Simulation summary

compound & symmetry & case & theory & second principal value P2 of the elastic dipole tensor [eV] & largest eigenvalue of the elastic dipole tensor [eV] \\
\hline
Rh & Fm-3m & F off-centre on a vacant Rh site, 108-site supercell & r2SCAN meta-GGA & -1.0 & -0.9 \\